When MnPd₁₄Ga in P4/mmm, No. 123 is calculated with DFT (r2SCAN), the lattice constant a is 5.524 Å and the lattice constant c is 7.776 Å.
We ran PBEsol+DMFT on FePdNi₄ in C2/m, No. 12 and found that its largest lasting moment of a d shell in the paramagnet is 2.612 μB and its largest instantaneous moment of a d shell is 2.813 μB.
When a SrIn₂SnO₆(11-20) slab in R-3, No. 148 (8.3 Å film) is calculated with MACE-MPA-0 (machine-learned potential), the surface energy is 0.99 J/m2.
We ran PBEsol+SOC on MnIrCoAl in F-43m and found that its density of states within about 0.2 eV of the Fermi level is 0.552 states/eV per atom, its largest spin moment on one atom is 2.888 μB and its largest orbital moment on one atom, in size is 0.084 μB.
We ran DFT (r2SCAN) on a Pb₃SnSe₂Te₂(010) slab in Cm, No. 8 (11.0 Å film) and found that its electron affinity is 3.86 eV.
When a neutral W antisite on the Rh site (W_Rh) in Mg₃WRh₄ in I4/mmm, No. 139 (32-atom cell, from the pure elements) is calculated with r²SCAN+SOC (remark: doubtful: it includes the strain energy of another functional's geometry), the defect formation energy is 3.04 eV.
We ran DFT-PBEsol on a SrScCuTe₃(010) slab in P2₁/m, No. 11 (8.4 Å film) and found that its ionization energy is 4.74 eV.
When a La₂Ni₄P₃(100) slab in I-4m2, No. 119 (5.9 Å film) is calculated with hybrid DFT (HSE06) (remark: doubtful: it includes the strain energy of another functional's geometry), the surface energy is 1.53 J/m2.